Computed values

According to GW (G0W0 from HSE06), BaSrZn4O6 (space group No. 12) has a theoretical bandgap of 3.3 eV.
At the r2SCAN level, HgZn3SSe3 (space group No. 8) (-1.2% biaxial strain in the (001) plane) shows a theoretical bandgap of 1.0 eV.
At the r²SCAN+D3(BJ) level, SnPt3S4Se4 (space group P3m1) (at 1 GPa) (remark: doubtful: the gap is so narrow that the bands may be crossed or inverted) shows a theoretical bandgap of 0.0 eV.
At the BLYP level, BaSrScFeO6 (space group No. 216) (on the lattice of BaSrScTiO6) shows a theoretical bandgap of 0.3 eV.
According to PBEsol, Cu2CaGeS2Se2 (space group No. 5) has a theoretical bandgap of 0.9 eV.
According to HSE12, wurtzite-stannite Cu2CdSiS4 (at 7.5 GPa) has a theoretical bandgap of 3.1 eV. In experiments on Cu2CdSiS4 (wurtz-stannite, Pmn21) at ambient pressure, the band gap is 2.45 eV (300 K, indirect).
At the HSEsol+SOC level, La2Sc2HfZrPt4 (space group No. 21) (+4.5% shear strain between [100] and [001]) shows a theoretical bandgap of 0.0 eV.
At the PBE0 level, CsOsF6 (space group No. 166) shows a theoretical bandgap of 4.6 eV.
According to B3PW91, MgCdS2 (space group No. 156) (-1% biaxial strain in the (10-10) plane) has a theoretical bandgap of 3.4 eV.
According to HLE16, SrPbSnO4 (space group No. 63) has a theoretical bandgap of 3.2 eV.
At the HSE06+D3 level, C2H6N10O2 (space group No. 2) (at 1.5 GPa) shows a theoretical bandgap of 4.5 eV.
According to LDA, Rh4Cu2In2BC (space group No. 139) has a theoretical bandgap of 0.0 eV.
At the r²SCAN+D3(BJ) level, AlGaTe2 (space group Cm) (+3% biaxial strain in the (001) plane) shows a theoretical bandgap of 0.8 eV.
According to r²SCAN+rVV10, Pd2Au3AgIn3 (space group No. 189) (at 10 GPa) has a theoretical bandgap of 0.0 eV.
According to HSE06, Sc3P2Bi (space group No. 194) (-4.5% uniaxial strain along [0001], other dimensions held) has a theoretical bandgap of 0.0 eV.
At the PBEsol+DMFT level, MgSc5Mn3Ni3 (space group No. 44) shows a theoretical bandgap of 0.0 eV.